Computed values

Crystal; Symmetry; System; Functional; Result
BeCd4Se2Te3; Cm; -; LAK; calculated energy gap 1.32 eV
Hf2CH; R-3m; (11-20) surface, 9.8 Å film; PBEsol; density of electronic states g(E) within roughly 0.2 eV on either side of the Fermi level 0.517 states/eV per atom
matlockite-type calcium hydride bromide; -; two-dimensional structure, 3 layers; PBE+D3; E_vac − E_VBM 6.78 eV
ilmenite-type MgSnO3; R-3; (11-20) surface, 5.3 Å film; HSE06; electron affinity χ 4.41 eV